When the Al_Si–Al_Si complex in 4H-SiC (4H polytype, charge 0, spin 1, on the quasi-cubic site of Si and the quasi-cubic site of Si, about Cs symmetry, nucleus: Si with 4 C at 1.86 to 1.90 Å, 3.75 Å from the atom with the most spin) is calculated with DD-PBE0 on HSE06 geometries (remark: the ground state is unsure; probably depends on the cell's size), the net spin on the atom (in its Voronoi cell) is 0.006 electrons.

We ran r²SCAN on HSE06 geometries on the Nᵢ–P_N complex in GaN (charge 0, spin 1/2, about Cs symmetry, nucleus: P with 1 N at 1.61 Å and 4 Ga at 2.17 to 2.67 Å, part of the defect and with the most spin) and found that its net spin on the atom (in its Voronoi cell) is 0.587 electrons.

We ran hybrid DFT (HSE06) on Pd_In in c-In₂O₃ (charge 0, spin 1/2, on the In site with 6 O at a mean 2.18 Å, about Ci symmetry, nucleus: Pd with 6 O at 2.06 to 2.27 Å, part of the defect and with the most spin) and found that its net spin on the atom (in its Voronoi cell) is 0.644 electrons, its net s spin on the atom (in its PAW sphere) is 0.002 electrons, its net p spin on the atom (in its PAW sphere) is -0.003 electrons and its net d spin on the atom (in its PAW sphere) is 0.640 electrons.

We ran hybrid DFT (HSE06) on Cu_Hf in hafnon (HfSiO₄) (charge 0, spin 3/2, about Cs symmetry, nucleus: Si with 4 O at 1.57 to 1.67 Å, 3.49 Å from the atom with the most spin) (remark: a lower, rearranged state exists; the ground state is unsure) and found that its net spin on the atom (in its Voronoi cell) is -0.015 electrons, its net s spin on the atom (in its PAW sphere) is -0.003 electrons, its net p spin on the atom (in its PAW sphere) is -0.010 electrons and its net d spin on the atom (in its PAW sphere) is -0.005 electrons.

When the Si_Al–N_O complex in theta-Al₂O₃ (charge +1, spin 1/2, on the Al site with 4 O at a mean 1.77 Å and the O site with 3 Al at a mean 1.79 Å, about C1 symmetry, nucleus: O with 1 Si at 1.64 Å and 2 Al at 1.97 to 1.98 Å, 2.69 Å from the atom with the most spin) is calculated with r²SCAN on HSE06 geometries, the net spin on the atom (in its Voronoi cell) is 0.022 electrons.

We ran DD-PBE0 on HSE06 geometries on the Hᵢ–Y_Hf complex in ZrHfO₄ in Pc (polar orthorhombic phase, Hf and Zr in alternate (001) planes, charge +1, spin 1/2, about C1 symmetry, nucleus: Y with 8 O at 2.14 to 3.06 Å and 1 H at 2.74 Å, part of the defect, 2.38 Å from the atom with the most spin) and found that its net spin on the atom (in its Voronoi cell) is -0.001 electrons.

When the V_O–W_Hf complex in baddeleyite-type HfO₂ (charge -1, spin 3/2, on the O site with 3 Hf at a mean 2.08 Å, about C1 symmetry, nucleus: W with 5 O at 2.02 to 2.68 Å, part of the defect and with the most spin) is calculated with r²SCAN on HSE06 geometries, the net spin on the atom (in its Voronoi cell) is 2.104 electrons.

We ran hybrid DFT (HSE06) on interstitial Be in diamond cubic Si in Fd-3m (charge +1, spin 1/2, about D3d symmetry, nucleus: Si with 4 Si at 2.35 to 2.36 Å, 3.56 Å from the atom with the most spin, mean of 6 alike) and found that its net spin on the atom (in its Voronoi cell) is 0.022 electrons, its net s spin on the atom (in its PAW sphere) is 0.003 electrons, its net p spin on the atom (in its PAW sphere) is 0.004 electrons and its net d spin on the atom (in its PAW sphere) is 0.002 electrons.

We ran hybrid DFT (HSE06) on the V_Ga–S_P complex in GaP (charge -1, spin 1/2, about Cs symmetry, nucleus: P with 4 Ga at 2.36 to 2.38 Å, 3.97 Å from the atom with the most spin, mean of 2 alike) and found that its net spin on the atom (in its Voronoi cell) is 0.020 electrons, its net s spin on the atom (in its PAW sphere) is 0.001 electrons and its net p spin on the atom (in its PAW sphere) is 0.013 electrons.

When Mg on Si's site next to interstitial Li in α-quartz SiO2 in P3221 (charge +1, spin 1, about C2 symmetry, nucleus: Si with 4 O at 1.60 to 1.64 Å, 3.3 Å from the atom with the most spin, mean of 2 alike) is calculated with hybrid DFT (HSE06) (remark: the ground state is unsure), the net spin on the atom (in its Voronoi cell) is 0.000 electrons.

When the V_Ge–As_Ge complex in Ge (at the measured lattice, charge 0, spin 1/2, about Cs symmetry, nucleus: Ge with 4 Ge at 2.44 to 2.49 Å, 5.85 Å from the atom with the most spin, mean of 2 alike) is calculated with hybrid DFT (HSE06) (remark: probably depends on the cell's size; sensitive to the k-mesh), the net spin on the atom (in its Voronoi cell) is 0.036 electrons, the net s spin on the atom (in its PAW sphere) is 0.003 electrons and the net p spin on the atom (in its PAW sphere) is 0.021 electrons.

We ran PBEsol on HSE06 geometries on Mn on Si's site in Si2N2O in Cmc21 (charge 0, spin 3/2, about C1 symmetry, nucleus: Si with 1 O at 1.62 Å and 3 N at 1.71 to 1.73 Å, 3.03 Å from the atom with the most spin) and found that its net spin on the atom (in its Voronoi cell) is 0.013 electrons.

We ran DD-PBE0 on HSE06 geometries on Rh on Si's site in beta-Si3N4 in P63/m (charge 0, spin 1/2, about Cs symmetry, nucleus: Si with 4 N at 1.71 to 1.75 Å, 2.96 Å from the atom with the most spin, mean of 2 alike) and found that its net spin on the atom (in its Voronoi cell) is 0.003 electrons.

When Cl on O's site next to La on Zr's site in monoclinic ZrO2 in P21/c (charge -1, spin 1/2, on the O site with 3 Zr at a mean 2.09 Å, about C1 symmetry, nucleus: La with 6 O at 2.24 to 2.47 Å and 1 Cl at 2.78 Å, part of the defect, 3.66 Å from the atom with the most spin) is calculated with DD-PBE0 on HSE06 geometries, the net spin on the atom (in its Voronoi cell) is 0.003 electrons.

When Al on Sn's site next to F on O's site in rutile SnO2 in P42/mnm (charge +1, spin 1/2, about Cs symmetry, nucleus: Sn with 6 O at 2.02 to 2.24 Å, 2.24 Å from the atom with the most spin) is calculated with DD-PBE0 on HSE06 geometries, the net spin on the atom (in its Voronoi cell) is -0.005 electrons.

When Re_Ti in tetragonal TiSrO₃ in I4/mcm (charge +1, spin 1, about C1 symmetry, nucleus: Re with 6 O at 1.91 to 2.00 Å, part of the defect and with the most spin) is calculated with PBEsol on HSE06 geometries (remark: some of the distortion may be the host's own), the net spin on the atom (in its Voronoi cell) is 0.987 electrons.